Simulation summary

[HSE06 (partly with r2SCAN force constants) + T-matrix and Boltzmann transport] diamond (C), F_i, q = +1, without phonon-carrier scattering (remark: the same calculation in r2SCAN missed its lab check on dopants that give free carriers; from a small supercell, whose images affect the defect strongly; rough, as an atom is too loosely held to be harmonic): defect concentration for a 10% reduction in lattice thermal conductivity at 300 K = 3.7e+18 cm⁻³, defect concentration for a 50% reduction in lattice thermal conductivity at 300 K = 5.5e+19 cm⁻³
[PBEsol (partly with r2SCAN force constants) + T-matrix and Boltzmann transport] 3C-SiC (F-43m, #216), Zr_C, charge state +2, Zr relaxed off-center, resembling an interstitial–vacancy pair, free-carrier scattering neglected (remark: the same calculation in r2SCAN missed its lab check on dopants that give free carriers; the defect's scattering is probably a little low; may not be converged in the phonon mesh; from a small supercell, whose images affect the defect strongly): defect concentration for a 10% reduction in lattice thermal conductivity at 300 K = 1.2e+18 cm⁻³, defect concentration for a 50% reduction in lattice thermal conductivity at 300 K = 2.4e+19 cm⁻³
[PBEsol (partly with r2SCAN force constants) + T-matrix and Boltzmann transport] Ga1 In1 O4 Zn1 (R3m, #160), Au_In, orientationally averaged, ordered configuration, +2 charge state, without scattering by free carriers (remark: the same calculation in r2SCAN missed its lab check on dopants that give free carriers; the defect's scattering is probably a little low; the change in the bonds probably reaches beyond the atoms calculated; the real, disordered material conducts heat much less well): defect concentration for a 10% reduction in lattice thermal conductivity at 300 K = 5.5e+19 cm⁻³, defect concentration for a 50% reduction in lattice thermal conductivity at 300 K = 9.9e+20 cm⁻³